Formula & System & Functional & Remark & Result \\
\hline
amorphous In-Ga-Zn-O (In:Ga:Zn = 3:2:1) & O atom (bonded to 2 In and 2 Zn; 3.80 Å from the defect) at an O vacancy (charge 0; the missing O was bonded to 2 In, 1 Ga and 1 Zn; nearest metals In at 1.7 Å, Ga at 1.8 Å, Zn at 2.2 Å, In at 2.4 Å and In at 3.4 Å) & DFT-r2SCAN & such values missed their lab check; a learned potential made the glass & ¹⁷O quadrupole coupling constant (C_Q) -1.73 MHz; quadrupolar asymmetry parameter η_Q 0.67 \\
a-Ga-Zn-O (cation ratio Ga:Zn = 5:1) & O atom (neighbours Ga at 1.82 Å (which has 5 O), Zn at 1.89 Å (4 O), Zn at 1.99 Å (3 O); 2.48 Å from the defect) at an O vacancy (charge 0; the missing O was bonded to 2 Ga and 2 Zn; nearest metals Zn at 1.6 Å, Ga at 1.6 Å, Zn at 2.2 Å, Ga at 2.3 Å and Ga at 3.2 Å), convolved with a 1 eV broadening function, energies calibrated on the observed peak of ZnO & r²SCAN with half a core hole & such values missed their lab check; a learned potential made the glass & onset energy of the oxygen K-edge NEXAFS spectrum at the 0.25 Mb level 532.31 eV; center of mass of the O K-edge XAS spectrum between 528 and 548 eV 539.03 eV; location of the 1st of 3 maxima in the O K-edge absorption cross-section 536.1 eV; O K-edge absorption peak energy (2nd of 3 peaks) 541.8 eV; E_peak (O K-edge absorption, peak 3 of 3) 544.6 eV \\